According to r2SCAN+D3(BJ)-ATM, hexagonal NbZr2 (#191) has a volume of 20.8 Å³ per atom. At the PET-OMAD-S (machine-learned potential) level, orthorhombic NbMoB2 (#38) shows a volume of 10.7 Å³ per atom. According to r²SCAN, ZrNiCuAl (F-43m) (+1.5% biaxial strain in the (001) plane) has a volume of 14.6 Å³ per atom. At the MACE-MPA-0 (machine-learned potential) level, hexagonal Ti4AlN2S (#187) shows a volume of 12.7 Å³ per atom. At the SevenNet-l3i5 (machine-learned potential) level, tetragonal KNaLiVS4 (#82) shows a volume of 25.0 Å³ per atom. At the PET-MAD-S 1.6 (machine-learned potential) level, Hf3InB (Pm-3m) shows a volume of 19.3 Å³ per atom. According to BEEF-vdW, hexagonal Mo2Si2C (#194) has a volume of 14.0 Å³ per atom. According to r²SCAN, orthorhombic InAl3P3As (#38) (at 2 GPa) has a volume of 21.8 Å³ per atom.